When the reaction RuO(PhEt)* → Ru(PhEt)* + O* on Ru(10-15) (PhEt: ethylbenzene) is calculated with harmonic transition-state theory on r²SCAN+rVV10//rev-vdW-DF2 (remark: the same calculation in rev-vdW-DF2 missed its lab check on barriers; the barrier may be too low, as DFT didn't follow the whole path), the log₁₀ of the forward rate constant kf (s⁻¹) at 200 °C is 11.2, the log₁₀ of the forward rate constant kf (s⁻¹) at 300 °C is 11.5, the log₁₀ of the forward rate constant kf (s⁻¹) at 400 °C is 11.7 and the common logarithm of the rate constant of the back reaction in s⁻¹ per site, at 300 °C and unit coverages is 5.1.
When an ordered monolayer of the silanetriol C2H8O3Si (O-H* + R-Si(OH)3 → O-Si(OH)2R* + H2O, R = ethyl) on hydroxylated α-quartz SiO₂(0001) (9.7 geminal silanols/nm²) (4.87 molecules per nm², 1 per cell) is calculated with rev-vdW-DF2 (remark: this kind of calculation missed its lab check; such changes were mostly too negative; the silanes aren't cross-linked), the work function change upon coating (vacuum level shift, no band bending) is -0.98 eV.
We ran PBEsol on HSE06 geometries on the complex formed by platinum at a substitutional site and an oxygen interstitial (Pt_Si–Oᵢ) in Si (charge +1, spin 1/2, about Cs symmetry, nucleus: Si with 1 Pt at 2.33 Å and 3 Si at 2.35 to 2.37 Å, 2.33 Å from the atom with the most spin) (remark: probably depends on the cell's size) and found that its net unpaired spin inside the atomic Voronoi polyhedron is 0.083 electrons.
When the conversion of adsorbed CH₃ and adsorbed oxygen into adsorbed CH₂ and adsorbed OH on Pt(111) is calculated with rev-vdW-DF2 (remark: this method missed its lab check), the activation barrier from reactants adsorbed at infinite separation is 1.46 eV.
When an O atom (bonded to 3 In and 1 Ga; 2.76 Å from the defect) at interstitial H (charge -1; as H on metal; nearest metals Zn at 1.7 Å, In at 2.0 Å, Ga at 2.4 Å, Zn at 3.0 Å and Ga at 3.1 Å) in InGaZnO₄ quenched into the amorphous state at 3 K ps⁻¹ is calculated with HSE06 on r²SCAN geometries (remark: such values missed their lab check; a learned potential made the glass; usually not the lowest form at this charge), the oxygen-17 quadrupolar coupling C_Q is -2.45 MHz.
When an O atom (bonded to 1 Ga and 2 Zn; 3.66 Å from the defect) at interstitial H (charge -1; as a hydroxyl; nearest metals Ga at 2.5 Å, Zn at 2.7 Å, In at 2.8 Å, Ga at 3.4 Å and Zn at 3.6 Å) in In-Ga-Zn oxide (amorphous, 1:1:4 metal atomic ratio) is calculated with r2SCAN (remark: not checked against measurements; a learned potential made the glass; metals trap two of the electrons, and in HSE06 such forms are almost never as stable as charge +1; includes a lasting rearrangement of the glass; without the cell's charged background, about 0.2 eV higher per unit of positive charge; with the core hole its sign may differ), the ΔEB(O 1s, initial state) with respect to the pristine-film O average is -0.18 eV and the O 1s BE shift (initial state only, same atom, defective minus pristine) is 0.08 eV.
When interstitial Ag in anatase TiO2 (I41/amd) is calculated with r²SCAN with HSE06 band edges (remark: a lower state may be missing; less sure for a partly filled d or f shell; the host's gap is unsure), the (3+/2+) defect level above the top of the valence band is 1.68 eV, the (3+/2+) defect level below the bottom of the conduction band is 1.95 eV, the (2+/1+) defect level above the top of the valence band is 1.95 eV and the (2+/1+) defect level below the bottom of the conduction band is 1.68 eV.
When the aqueous cleavage of the Si-O bond of Si(OSi(OH)3)2F-OSi(OH)3 (a cluster model of SiO2) by HF (3 further explicit waters, etchant at 1 mol/L, associative path) is calculated with PBE0-D3(BJ)/SMD//B3LYP-D4 (remark: this method missed its lab check), the ΔG‡(25 °C, largest rise from reactants or any earlier minimum) is 53.5 kJ mol⁻¹ and the common logarithm of the transition-state theory (TST) rate per bond per second in 1 molar etchant at 25 °C is 3.4.
We ran r²SCAN+rVV10 on vacancy-compensated Ba-doped HfO₂ (monoclinic, P21/c) with 3.12% Ba on cation sites and 1.56% vacancies on O sites (clamped to the polar phase's (001) plane at -3% biaxial strain, in its own lowest orientation, one quasi-random Hf31BaO63 cell) (remark: not checked against measurements) and found that its shortest lattice parameter of the pseudocubic cell is 4.869 Å, its intermediate-length cell edge in the pseudocubic setting is 5.095 Å and its pseudocubic long-axis length is 5.382 Å.
We ran scalar-relativistic r²SCAN on an isolated C⁰–Ba⁰ atom pair (lowest electronic state found, positive if the Ba end is positive) and found that its permanent dipole moment (PDM) at R = 0.45 Å is 4.04 D, its permanent dipole moment (PDM) at R = 0.5 Å is 3.30 D, its permanent dipole moment (PDM) at R = 0.6 Å is 1.66 D, its permanent dipole moment (PDM) at R = 0.7 Å is -1.46 D, its permanent dipole moment (PDM) at R = 0.8 Å is 0.19 D and its permanent dipole moment (PDM) at R = 0.9 Å is 1.85 D.
We ran ωB97M-V//r²SCAN+rVV10 on tetrakis(dimethylamido)hafnium adsorbed on a full inhibitor layer of benzenethiol (bound by PhSH + OH* → C6H5S* + H2O; 4.2 per nm²) on amorphous HfO₂ with 6.7 OH/nm² (1.19 nm² cell) (remark: not checked against measurements; one patch of a glass that a learned potential made) and found that its ΔE_ads for the molecularly adsorbed state (negative = stable) is -0.83 eV.
We ran ωB97M-V//r²SCAN+rVV10 on the reaction GaCl3* → Ga vacancy + GaCl3(g) at a top Ga atom (originally bonded to 6 F) on GaF₃(011̄2) surface at a six-coordinate site (2.01 nm² cell) (remark: not checked against measurements; a state may be metastable) and found that its etch product desorption energy is 2.71 eV.
When H⁻ formation from gaseous SiH₂(NSi₂H₆) by electron-induced ion-pair dissociation, leaving SiH(NSi₂H₆)⁺ is calculated with B2GP-PLYP-D3(BJ)//ωB97X-D3(BJ) (remark: not checked against measurements), the thermodynamic threshold energy at 0 K is 9.79 eV.
We ran ωB97M-V without VV10//ωB97X-D3(BJ) on gaseous SiF(SH) (name: fluoro(sulfanyl)silicon) and found that its μ is 1.60 D.
We ran transition-state theory on rev-vdW-DF2//r²SCAN+rVV10 (no better than guessing on published processes) on the initial uptake of bis(ethylcyclopentadienyl)ruthenium after the inhibitor trimethoxy(propyl)silane (100 Pa; a layer with a one-molecule gap in each cell wherever it stays) on bare ruthenium (0001) substrate compared with AlN(0001) whose uppermost Al sites are 75% NH₂-capped and 25% NH₃-capped (precursor at 10 Pa) (remark: this method missed its lab check on sticking probabilities; first steps on ideal surfaces, not a film's selectivity; this approach missed its lab check on selectivity; uptake on AlN may be too low) and found that its log10 uptake rate on Ru(0001) minus log10 uptake rate on AlN at 150 °C is 37.0, its log10 uptake rate on Ru(0001) minus log10 uptake rate on AlN at 250 °C is 30.8 and its log10 uptake rate on Ru(0001) minus log10 uptake rate on AlN at 350 °C is 26.5.
We ran r²SCAN+rVV10 on the reaction C3H9Si* + H2 → C3H10Si + H* at a full inhibitor layer of hexamethyldisilazane (bound by SiMe3(NHSiMe3) + H* → SiC3H9* + SiC3H11N; 2.7 per nm²) on amorphous Al₂O₃ with 7.2 OH/nm² (1.11 nm² cell) (remark: one patch of a glass that a learned potential made; the slab has a lower form) and found that its H–O bond length of the newly formed bond in the product is 0.96 Å.